{"compound": "CePd2Si2", "system": "(100)-oriented film, approximately 8 Å thick", "method": "DFT (PBEsol)", "magnetization M [μ_B/atom]": 0.14}
{"compound": "LaInSe2", "space_group": "Pmc21", "method": "hybrid DFT (HSE06)", "computed Eg [eV]": 0.34}